amorphous MoO3 with 4.1 OH per nm² (a model of molybdenum's native oxide) versus amorphous SiO2 with 4.1 OH per nm², initial uptake of (1-ethyl-1,4-cyclohexadiene)(ethylbenzene)ruthenium with no inhibitor, precursor at 10 Pa by transition-state theory on optB88-vdW//r²SCAN+rVV10 (no better than guessing on published processes) (remark: r2SCAN+rVV10 missed its lab check on sticking probabilities; first steps on ideal surfaces, not a film's selectivity; one patch of a glass that a learned potential made; the limits are for a further step that takes 1 s or no time; the reference surface relaxed to a lower form; the slab has a lower form; this approach missed its lab check on selectivity; uptake on SiO2 is rough; uptake on oxidised Mo may be too high) -> lower-bound estimate of the decadic logarithm of the uptake-rate ratio of oxidised Mo to SiO2 at 250 °C 0.0, lower-bound estimate of the decadic logarithm of the uptake-rate ratio of oxidised Mo to SiO2 at 350 °C 0.0, upper limit of lg(R_Mo,ox/R_SiO2) at T = 250 °C 4.6, upper limit of lg(R_Mo,ox/R_SiO2) at T = 350 °C 5.8